Computed values

formula	symmetry	system	theory	remark	result
Hf2 N1 Ti1	P63/mmc	-	DFT-r2SCAN	-	V/N 16.2 A^3/atom
CoCu5	P4/mmm	-	MACE-MPA-0 (machine-learned potential)	-	Hill shear modulus 52.09 GPa; Young's modulus E in the Hill approximation 138.8 GPa; C11 238.5 GPa; C12 60.83 GPa; C13 115.6 GPa; C33 180.6 GPa
Al1 Co2 Ni1 Pt1 Si1	I212121	under biaxial strain of -1.5% in the (100) plane, other dimensions fixed	LAK	-	mean density of states in a window of roughly ±0.4 eV centred on EF 0.731 states/eV per atom
Ca1 Pd2 Zr1	P4/mmm	-	DFT-HSE06	-	E_form -0.79 eV/atom
Al1 Ge1 O3	P-31m	-	DFT-r2SCAN	-	V/N 11.7 A^3/atom
AlSnO3	P-31m	-	MACE-MPA-0 (machine-learned potential)	-	E_form -2.25 eV/atom
Ag1 Al3 Ti2	Cmmm	-	DFT-PBEsol	-	Debye temperature from elastic constants 488.0 K
CsCl-type ruthenium monosilicide	Pm-3m	-	DFT-HSE06	-	V/N 12.2 A^3/atom
As2 B3 In1 Sb2	Amm2	-	DFT-PBEsol	-	E_form 0.42 eV/atom
Ta4Mo	I4/m	-	EAM (force field)	-	lowest optical-branch frequency at the BZ center (negative for an imaginary mode) 102.6 cm^-1
CaY2O4	Fd-3m	-	AM05	-	calculated energy gap 4.20 eV
Ba2 La1 O6 Ta1	R-3	-	MACE-MPA-0+D3(BJ) (machine-learned potential)	without LO-TO splitting	maximum zone-center phonon frequency (no LO-TO splitting) 755 cm^-1